compound & symmetry & case & theory & 589 nm refractive index with excitonic contributions included \\
\hline
GaAl2BN4 & I-42m & - & HSE06+BSE & 2.295 \\
Na$_3$ClBr$_2$ & P$\bar{3}$m1 & at 0.5 GPa & HSE06+BSE & 1.869 \\
ZnHfO$_3$ & R3c & constrained to the ZnGeO$_3$ lattice & HSE06+BSE & 2.091 \\
InAlO$_3$ & R3m & ε$_{biax}$ = -3.6% in the (11$\bar{2}$0) plane & HSE06+BSE & 1.961 \\